First-principles data

Crystal  Space group  Method  Remark  Result
tetragonal Sc2Se  P4/nmm, no. 129  r2SCAN  the magnetic order is undecided  largest atomic magnetic moment 0.44 μB; magnetization 0.00 T; absolute value of the spin polarization at EF 0.00 %; energy of the lowest non-ferromagnetic order relative to the ferromagnetic state -3 meV per magnetic atom
monoclinic Al3CrO6  P21/m, no. 11  r2SCAN+U  -  largest atomic magnetic moment 2.41 μB; magnetization 0.00 T; energy of the lowest non-ferromagnetic order relative to the ferromagnetic state -10 meV per magnetic atom